First-principles data

[r2SCAN meta-GGA] Rb2Ca(TeO3)2 (R-3m): average effective mass of the heavier carrier = 5.49 m_e, heavier-to-lighter carrier mean effective mass ratio = 2.67